First-principles data

HISS run on V_O near the interface of SiO2 and Si3N4, with SiO2 on top, 0.2 Å from interface 1 in a-Si3N4, coordinated by 2 Si (remark: one site in one model; one charge is only metastable; the glass itself may hold the carrier; the defect moves or rebonds away from this site; the same calculation in HSE06 missed its lab check) finished: Fermi level above the amorphous Si3N4 VBM at which charge states +1 and 0 have equal formation energy = -0.49 eV
TASK run on nitrogen vacancy near the a-Al2O3/a-Si3N4 interface, at a depth of 0.2 Å in amorphous Si3N4 from interface 2, with 2 Al and 2 Si nearest neighbors (remark: one site in one model; a metastable level in HSE06; the defect moves or rebonds away from this site; includes a wider rearrangement of the stack; the same calculation in HSE06 missed its lab check) finished: Fermi level above the amorphous Si3N4 VBM at which charge states +2 and +1 have equal formation energy = 0.54 eV